{"formula": "RhAl (rhodium aluminide)", "sg": "Pm3̄m, cubic", "case": "solute Fe atoms, rich limits from the elemental reference phases or the onset of spontaneous vacancy formation, neglecting secondary compound phases", "xc": "RPBE on r2SCAN geometries", "remark": "the same calculation in r2SCAN missed its lab check", "equilibrium Ea for Al-vacancy-assisted diffusion from the ground-state site, Rh-rich [eV]": 2.42, "Al-rich equilibrium activation enthalpy of diffusion via V_Al, with its most stable site as the zero of energy [eV]": 5.92}
{"formula": "PtAl₂ (platinum dialuminide)", "sg": "Fm3̄m, cubic", "case": "solute Ta atoms, rich limits from the elemental reference phases or the onset of spontaneous vacancy formation, neglecting secondary compound phases", "xc": "r2SCAN", "remark": "this method missed its lab check", "equilibrium Ea for Al-vacancy-assisted diffusion from the ground-state site, Pt-rich [eV]": 2.34, "Al-rich equilibrium activation enthalpy of diffusion via V_Al, with its most stable site as the zero of energy [eV]": 3.79}
{"formula": "AuAl₂ (purple plague)", "sg": "Fm3̄m, cubic", "case": "solute Pt atoms, rich limits from the elemental reference phases or the onset of spontaneous vacancy formation, neglecting secondary compound phases", "xc": "RPBE on r2SCAN geometries", "remark": "the same calculation in r2SCAN missed its lab check; this route is in doubt", "equilibrium Ea for Al-vacancy-assisted diffusion from the ground-state site, Au-rich [eV]": 2.67, "Al-rich equilibrium activation enthalpy of diffusion via V_Al, with its most stable site as the zero of energy [eV]": 5.18}